| Formula | Symmetry | System | Method | Result |
|---|---|---|---|---|
| monoclinic Ba$_4$PbBiO$_8$ | #12 | - | r2SCAN | theoretical density 7.16 g/cm^3; energy relative to the most stable decomposition products 2 meV/atom; cohesive energy E$_c$ 4.79 eV/atom; DOS at E$_F$ 0.12 per eV per atom |
| CoRuP | F-43m | - | r2SCAN | net spin moment 0.00 μB per atom |
| trigonal K$_2$PtIrTe$_4$ | #164 | - | r2SCAN | theoretical bandgap energy 0.00 eV |
| tetragonal BiCoO$_3$ | #99 | double counting: following, kelvin: 600 | PBEsol+DMFT at 600 K | magnetic-ion share of the DOS at whichever edge of that gap has the smaller share 0.0 % |